| Formula | Symmetry | Case | Method | Optical absorption threshold at 10 per micron [eV] | Reflectivity at 589 nm [%] | Refractive index n (λ = 589 nm) | k at 589 nm | Refractive index n (λ = 193 nm) | k at 193 nm | experiment |
|---|---|---|---|---|---|---|---|---|---|---|
| CuAu-ordered copper indium sulfide | P-4m2, #115 | - | r2SCAN meta-GGA | 1.930 | 26.15 | 2.922 | 0.666 | 2.116 | 2.010 | CuInS2 (chalcopyrite, I-42d): refractive index = 2.6 |
| silver tantalate | C2/m, #12 | - | TM | 3.222 | 19.29 | 2.566 | 0.010 | 2.057 | 1.320 | - |
| TiZr$_{2}$S$_{5}$Se | Cm, #8 | -2.25% (001) biaxial strain | PBE0 | 2.507 | 31.70 | 3.575 | 0.067 | 2.441 | 1.530 | - |
| lithium barium orthosilicate | I-42m, #121 | -1% (100) biaxial strain | r2SCAN meta-GGA | 6.726 | 7.579 | 1.760 | 0.000 | 2.165 | 0.078 | - |
| Sn$_{2}$STe | Amm2, #38 | - | B3PW91 | 1.406 | 58.18 | 5.656 | 3.129 | 1.103 | 2.236 | - |
| tetragonal barium titanate | - | under +3.6% shear between [100] and [001] | AK13 | 3.232 | 18.14 | 2.484 | 0.000 | 2.047 | 1.054 | unstrained BaTiO3 (P4mm): refractive index = 2.365 (at 546 nm) |
| SnPbMg$_{2}$Se$_{2}$Te$_{2}$ | P3m1, #156 | -1% (0001) biaxial strain | TASK | 3.050 | 22.18 | 2.780 | 0.000 | 1.042 | 1.578 | - |
| RbMgBiCl$_{6}$ | P312, #149 | P = 3 GPa | r2SCAN meta-GGA | 4.538 | 10.33 | 1.947 | 0.000 | 1.343 | 1.253 | - |
| Ba3As2S8 | P-3m1 | - | r2SCAN meta-GGA | 3.392 | 19.13 | 2.554 | 0.049 | 2.364 | 1.725 | - |
| PbMg$_{2}$Cl$_{6}$ | P-31m, #162 | under +3.38% shear between [1-100] and [11-20] | LAK | 4.991 | 9.329 | 1.879 | 0.000 | 1.812 | 1.351 | - |
| Zn$_{2}$Cd$_{2}$SSe$_{3}$ | P-42$_{1}$m, #113 | in the Mg$_{2}$Zn$_{2}$SSe$_{3}$ lattice | HSE06 hybrid DFT | 3.721 | 18.80 | 2.531 | 0.004 | 3.064 | 1.646 | - |
| BaBi$_{2}$HfO$_{6}$ | R3, #146 | - | DD-RSH-CAM | 4.820 | 14.45 | 2.226 | 0.000 | 2.804 | 1.052 | - |
| In2SnF4 | I4/mmm | on the lattice of In2PbF4 | HSE06 hybrid DFT | 2.943 | 19.23 | 2.562 | 0.000 | 1.466 | 0.851 | - |
| chalcopyrite silver gallium sulfide | I-42d, #122 | - | mBEEF | 2.980 | 20.94 | 2.679 | 0.142 | 2.404 | 1.525 | refractive index = 2.4 (chalcopyrite) |
| HgZn7S7Se | P3m1 | - | r2SCAN meta-GGA | 3.406 | 20.72 | 2.667 | 0.089 | 2.843 | 2.022 | - |
| AgInOS | P2$_{1}$/c, #14 | in the AgGaOS lattice | r2SCAN meta-GGA | 2.966 | 19.92 | 2.586 | 0.242 | 1.754 | 1.354 | - |